DFT results

reaction of the F⁻ anion with Zr(OH)₃–OZr(OH)₃ (model compound for ZrO₂) that cleaves the Zr–O linkage in water, 3 additional explicit water molecules, 1 M etchant, pathway in which the metal first binds the incoming group
functional: PBE0-D3(BJ)/SMD//B3LYP-D4
remark: this method missed its lab check; the metal has fewer neighbors than in many solids, so may react far more easily than its film; the metal may hold too few waters; ωB97M-V's barriers on metals are below measured ones; forms with a further bridge, which can be much lower, were left out
Gibbs energy barrier at 25 °C (largest rise from the reactants or any minimum reached first): 45.1 kJ/mol

aqueous In(OH)F(H₂O)-NHIn(OH)₂(H₂O) + H₃PO₄ reaction (In–N cleavage, InN cluster model), 1 M etchant, 3 extra explicit solvent waters, competing path to the lowest found, bond from metal to incoming group forms first
functional: ωB97M-V/SMD//B3LYP-D4
remark: this method missed its lab check; the metal has fewer neighbors than in many solids, so may react far more easily than its film; the metal may hold too few waters; ωB97M-V's barriers on metals are below measured ones; forms with a further bridge, which can be much lower, were left out
Gibbs energy barrier at 25 °C (largest rise from the reactants or any minimum reached first): 77.8 kJ/mol